Computed values

[transition-state theory on optB88-vdW//r2SCAN+rVV10] amorphous SiO2 with 4.1 OH per nm², reaction [C4H9O3P]H* + RuCp2 → [C4H9O3P]Ru(C5H5)* + CpH (RuCp2 = bis(cyclopentadienyl)ruthenium) at a full inhibitor layer of butylphosphonic acid (bound by BuPO3H2 + OH* → PC4H10O3* + H2O; 3.4 per nm²), 1.45 nm² cell, gas at 10 Pa (remark: not checked against measurements; one patch of a glass that a learned potential made; the slab has a lower form; with estimated vibrations): log10 of the net turnover frequency in s⁻¹ at 150 °C, neglecting competing reactions = -19.7, log10 of the net turnover frequency in s⁻¹ at 250 °C, neglecting competing reactions = -16.0, log10 of the net turnover frequency in s⁻¹ at 350 °C, neglecting competing reactions = -13.6
[transition-state theory on optB88-vdW//r2SCAN+rVV10] bare W(110), reaction [C2H5O]* + Mo(NtBu)2(NMe2)2 → NMe2* + [C2H5O]Mo(NtBu)2(NMe2) (Mo(NtBu)2(NMe2)2 = bis(tert-butylimido)bis(dimethylamido)molybdenum) at a full inhibitor layer of ethanol (bound by EtOH → C2H5O* + ½ H2; 6.7 per nm²), less one molecule per cell,, 1.48 nm² cell, gas at 10 Pa (remark: not checked against measurements; a higher saddle may lie on the way; an inhibitor lifts off the surface, over an unknown barrier; an unconfirmed saddle; the reference layer relaxed to a lower form; the separated products may be too high; with estimated vibrations): log10 of the net turnover frequency in s⁻¹ at 150 °C, neglecting competing reactions = -33.1, log10 of the net turnover frequency in s⁻¹ at 250 °C, neglecting competing reactions = -28.0, log10 of the net turnover frequency in s⁻¹ at 350 °C, neglecting competing reactions = -24.6
[transition-state theory on rev-vdW-DF2//r2SCAN+rVV10] bare Cu(111) slab, reaction Ru(EtCp)2 → C14H17Ru* + H* (by C-H scission; Ru(EtCp)2 = bis(ethylcyclopentadienyl)ruthenium) at a full inhibitor layer of 1,3-dimethylimidazol-2-ylidene (bound by IMe → C5H7N2* + ½ H2; 3.4 per nm²), less one molecule per cell,, supercell area 1.48 nm², p_gas = 10 Pa (remark: not checked against measurements; an unconfirmed saddle; assumes that the H is carried off; with estimated vibrations): log10 of the net turnover frequency in s⁻¹ at 150 °C, neglecting competing reactions = -11.8, log10 of the net turnover frequency in s⁻¹ at 250 °C, neglecting competing reactions = -9.7, log10 of the net turnover frequency in s⁻¹ at 350 °C, neglecting competing reactions = -8.2
[transition-state theory on r2SCAN+rVV10] bare Ru(0001), reaction SiMe2(tBu)(NMe2) → SiMe2(tBu)* + NMe2* (SiMe2(tBu)(NMe2) = (tert-butyl)(dimethylamino)dimethylsilane), 1.01 nm² cell, gas at 10 Pa (remark: this method missed its lab check on sticking probabilities; a lower path may exist; crowded by its periodic images; with estimated vibrations): log10 of the net turnover frequency in s⁻¹ at 150 °C, neglecting competing reactions = -1.7, log10 of the net turnover frequency in s⁻¹ at 250 °C, neglecting competing reactions = -1.6, log10 of the net turnover frequency in s⁻¹ at 350 °C, neglecting competing reactions = -1.9, log10 of the net turnover frequency in s⁻¹ at 450 °C, neglecting competing reactions = -2.0
[transition-state theory on ωB97M-V//r2SCAN+rVV10] amorphous HfO2 with 6.7×10¹⁴ OH/cm², reaction [CH3O3S]* + Hf(NMe2)4 → NMe2* + [CH3O3S]Hf(NMe2)3* (Hf(NMe2)4 = tetrakis(dimethylamido)hafnium) at a full inhibitor layer of methanesulfonic acid (bound by MeSO3H + OH* → CH3SO3* + H2O; 4.2 per nm²), less one molecule per cell,, supercell area 1.19 nm², p_gas = 10 Pa (remark: not checked against measurements; from a constrained structure, not a true saddle; in the adsorbed product the ligand only bridges to the surface; one patch of a glass that a learned potential made; the product can fall back, so it assumes a further step that takes 1 s; the reference layer relaxed to a lower form; with estimated vibrations): log10 of the net turnover frequency in s⁻¹ at 150 °C, neglecting competing reactions = -11.8, log10 of the net turnover frequency in s⁻¹ at 250 °C, neglecting competing reactions = -13.5, log10 of the net turnover frequency in s⁻¹ at 350 °C, neglecting competing reactions = -14.7
[transition-state theory on HSE06-D3(BJ)//r2SCAN+rVV10] amorphous Si3N4 with 4.3 NH2 and 4.3 NH per nm², reaction N-H* + Ru(EtCp)(NC4H4) → N-Ru(EtCp)* + pyrrole (Ru(EtCp)(NC4H4) = (ethylcyclopentadienyl)(pyrrolyl)ruthenium) at a full inhibitor layer of acetic acid (bound by AcOH + NH2* → C2H3O2* + NH3; 4.3 per nm²), 1.16 nm² cell, gas at 10 Pa (remark: not checked against measurements; its edge-sharing tetrahedra may be unusually reactive; one patch of a glass that a learned potential made; the slab has a lower form; with estimated vibrations): log10 of the net turnover frequency in s⁻¹ at 150 °C, neglecting competing reactions = -19.9, log10 of the net turnover frequency in s⁻¹ at 250 °C, neglecting competing reactions = -16.0, log10 of the net turnover frequency in s⁻¹ at 350 °C, neglecting competing reactions = -13.7
[transition-state theory on HSE06-D3(BJ)//r2SCAN+rVV10] Si(100)-(2×1), with one H on each dimer atom, reaction Si-H* + HfCp2Cl2 → Si-Hf(C5H5)Cl2* + CpH (HfCp2Cl2 = dichlorobis(cyclopentadienyl)hafnium), 1.18 nm² cell, gas at 10 Pa (remark: r2SCAN+rVV10 missed its lab check on sticking probabilities; with estimated vibrations): log10 of the net turnover frequency in s⁻¹ at 150 °C, neglecting competing reactions = -18.2, log10 of the net turnover frequency in s⁻¹ at 250 °C, neglecting competing reactions = -15.1, log10 of the net turnover frequency in s⁻¹ at 350 °C, neglecting competing reactions = -12.9, log10 of the net turnover frequency in s⁻¹ at 450 °C, neglecting competing reactions = -11.3
[transition-state theory on HSE06-D3(BJ)//r2SCAN+rVV10] amorphous Al2O3 with 7.2×10¹⁴ OH/cm², reaction [C2H5S]* + MoCl5 → Cl* + [C2H5S]MoCl4 at a full inhibitor layer of ethanethiol (bound by EtSH + OH* → C2H5S* + H2O; 4.5 per nm²), supercell area 1.11 nm², p_gas = 10 Pa (remark: not checked against measurements; from a constrained structure, not a true saddle; one patch of a glass that a learned potential made; the slab has a lower form; with estimated vibrations): log10 of the net turnover frequency in s⁻¹ at 250 °C, neglecting competing reactions = 4.1, log10 of the net turnover frequency in s⁻¹ at 400 °C, neglecting competing reactions = 3.7, log10 of the net turnover frequency in s⁻¹ at 550 °C, neglecting competing reactions = 2.7
[transition-state theory on r2SCAN+rVV10] bare Mo(110) slab, reaction [C5H4N]* + Mo(cht)(CO)3 → [C5H4N]Mo(cht)(CO)2* + CO (Mo(cht)(CO)3 = tricarbonyl(cycloheptatriene)molybdenum) at a full inhibitor layer of pyridine (bound by pyridine → C5H4N* + ½ H2; 4.6 per nm²), supercell area 1.54 nm², p_gas = 10 Pa (remark: not checked against measurements; a higher saddle may lie on the way; a spectator ligand has slipped on or left its metal; from a constrained structure, not a true saddle; with estimated vibrations): log10 of the net turnover frequency in s⁻¹ at 150 °C, neglecting competing reactions = -46.8, log10 of the net turnover frequency in s⁻¹ at 250 °C, neglecting competing reactions = -38.6, log10 of the net turnover frequency in s⁻¹ at 350 °C, neglecting competing reactions = -33.0
[transition-state theory on optB88-vdW//r2SCAN+rVV10] bare (100) face of TiN, reaction MoO2Cl2 → MoO2Cl* + Cl* at a full inhibitor layer of CF3COOH (bound by CF3COOH → C2O2F3* + ½ H2; 5.6 per nm²), supercell area 1.78 nm², p_gas = 10 Pa (remark: not checked against measurements; a higher saddle may lie on the way; its electronic state is in doubt; the product can fall back, so it assumes a further step that takes 1 s; with estimated vibrations): log10 of the net turnover frequency in s⁻¹ at 250 °C, neglecting competing reactions = -39.5, log10 of the net turnover frequency in s⁻¹ at 400 °C, neglecting competing reactions = -33.9, log10 of the net turnover frequency in s⁻¹ at 550 °C, neglecting competing reactions = -30.3